AgH2OCl in Pmma, #51, (001) biaxial strain, ε = -1%; r²SCAN; cell volume per atom 13.8 Å^3/atom
OsPt4Ni3 in I4/mmm, #139; r2SCAN+rVV10; calculated energy band gap 0.00 eV
Hg2SnGeAs3P in P1, #1; PET-MAD-S 1.6 (machine-learned potential); cell volume per atom 26.1 Å^3/atom
NiSbSe4 in C2/m; HSE; N(E) within ~0.2 eV of EF 0.424 states/eV per atom
SnGeSb4Se8, atomically thin sheet; r²SCAN (remark: doubtful: it includes the strain energy of another functional's geometry); formation energy -0.24 eV atom⁻¹
Sn3Si4Ge7 in R3m, #160, ordered, space group R3m, 14% unlike pairs; r²SCAN; formation energy 0.09 eV atom⁻¹
C2H12Ga2N2 in P21/c, #14, +2.25% shear deformation between [001] and [010]; r2SCAN+rVV10; average electron effective mass 1.02 mₑ
CClN in Pmmn, #59; DD-r2SCANH; calculated energy band gap 9.93 eV
Na2SeS in P63mc, -1.6% biaxial strain in the (10-10) plane; GGA-PBEsol; calculated energy band gap 0.71 eV
Sc4CSeS2 in Cmme; HSE; calculated energy band gap 0.00 eV
PbMgSn2Te4 in Cmmm, #65; MACE-MPA-0 (machine-learned potential); softest optical mode frequency at q = 0 (negative if unstable) 30.14 cm^-1
Hf3MnPd12 in P4/mmm, #123, +4.5% shear deformation between [001] and [110]; GGA-PBEsol; N(E) within ~0.4 eV of EF 0.372 states/eV per atom; spin polarization P close to the Fermi level 14.67 %; energy relative to the unstrained structure 11.15 meV per atom; τ 5.208 GPa
LaSH in P-6m2, #187, pressure: 12 GPa; MACE-MPA-0 (machine-learned potential); cell volume per atom 16.1 Å^3/atom
Na2Li2CaBi2 in R-3m, #166; HSE; formation energy -0.68 eV atom⁻¹
InGa4Sb5 in Imm2, on the lattice of InAl4Sb5; HSE; calculated energy band gap 0.44 eV
HfVRuNi in P4mm, #99, at the lattice parameters of HfTiRuNi; TASK (remark: doubtful); N(E) within ~0.2 eV of EF 0.712 states/eV per atom; Fermi-surface average of vF 2.821 10⁵ m/s; spin polarization P close to the Fermi level 17.56 %; maximum spin magnetic moment on a single atom 1.877 Bohr magnetons
PtAs2O2 in R-3m, #166; rSCAN (remark: doubtful); N(E) within ~0.2 eV of EF 0.349 states/eV per atom
ScTlTe2O8 in P-3m1, #164; r²SCAN; cell volume per atom 18.2 Å^3/atom
USnS in P4/nmm, #129; HSE (remark: doubtful: the cells may be in different spin or electronic states, so their differences needn't come from the stated change); N(E) within ~0.2 eV of EF 0.397 states/eV per atom; spin polarization P close to the Fermi level 22.50 %; maximum spin magnetic moment on a single atom 2.591 Bohr magnetons
B2 YbZn in Pm-3m, #221; HSE; calculated energy band gap 0.00 eV
PtAlIn in P4/nmm, #129; WC; N(E) within ~0.2 eV of EF 0.385 states/eV per atom
Cd3SiS2F6 in P-3m1, #164, at the lattice parameters of Hg3SiS2F6; DD-r2SCANH; calculated energy band gap 5.52 eV
alpha-AgSbS2 in C2/c, started as C2; GGA-PBEsol; ΔE (vs. C2/c phase) 0.010 meV per atom
Ni5Cu in P-6m2, +1.5% biaxial strain in the (0001) plane; GGA-PBEsol; strain perpendicular to the (0001) plane -1.064 %